## tetragonal Sc2TiGeN (P4/mmm, no. 123)
HSE06 results
remark: doubtful: it includes the strain energy of another functional's geometry
formation energy: -1.12 eV per atom

## tetragonal Ba2ScO3F (P4/nmm, no. 129)
r2SCAN+D3(BJ)-ATM results
hole effective mass m_h* harmonically averaged over directions: 2.048 m₀

## TaTi2C3 (P4/nmm)
r2SCAN results
resistivity ρ at 300 K: 24.1 μΩ cm

## monoclinic Re3S5Te (Cm, no. 8)
r2SCAN+D3(BJ) results
lowest zone-center optical phonon frequency (negative if imaginary): -72.29 cm-1

## Al2PAs (Pmc21), +1.5% uniaxial strain along [100]
PBEsol results
remark: without LO-TO splitting
highest Γ-point phonon frequency: 421 cm-1

## triclinic Rb2InBiIBr5 (P1, no. 1)
r2SCAN results
remark: without LO-TO splitting
highest Γ-point phonon frequency: 147 cm-1

## orthorhombic SbNbO4 (Cmc21, no. 36), biaxial ε_∥ = +0.8%, (001) plane
PBEsol results
remark: without LO-TO splitting
highest Γ-point phonon frequency: 866 cm-1

## rhombohedral Sc2GeS (R-3m, no. 166)
LDA results
formation energy: -1.52 eV per atom

## tetragonal Sr2SnAgN (P4/mmm, no. 123)
r2SCAN+SOC results
formation energy: -0.33 eV per atom

## VW2CN2 (Amm2)
rMS-RPBEl results
remark: doubtful: it includes the strain energy of another functional's geometry
formation energy: -0.26 eV per atom

## Mo3Si2 (P4/mbm)
r2SCAN results
calculated energy gap: 0.00 eV

## monoclinic BeZn5S4Te2 (Cm, no. 8)
PET-MAD-S 1.6 (machine-learned potential) results
polycrystalline shear modulus in the Voigt-Reuss-Hill approximation: 31.78 GPa
modulus of elasticity (Hill average): 82.08 GPa
Poisson's ratio (Hill): 0.291
polycrystalline P-wave velocity: 4.822 km s⁻¹
v_t (polycrystal): 2.617 km s⁻¹
Debye temperature from elastic constants: 312.9 K

## trigonal Sr2CoZnO2Se2 (P3m1, no. 156)
HISS results
remark: not the ground state; without LO-TO splitting
highest Γ-point phonon frequency: 648 cm-1

## trigonal Ca2SnS3 (P-3m1, no. 164)
MACE-MPA-0 (machine-learned potential) results
elastic stiffness coefficient c44: 42.02 GPa
Poisson's ratio (Hill): 0.256
polycrystalline P-wave velocity: 5.494 km s⁻¹
v_t (polycrystal): 3.148 km s⁻¹
Debye temperature from elastic constants: 359.3 K

## tetragonal WPtHg (P4/nmm, no. 129)
r2SCAN results
density of states within about 0.2 eV of the Fermi energy: 0.468 states/eV per atom

## tetragonal CoGa2Se4 (I-42m, no. 121), biaxial ε_∥ = +0.75%, (001) plane
PET-OMat-S+D3(BJ) (machine-learned potential) results
average volume per atom: 23.5 Å³ per atom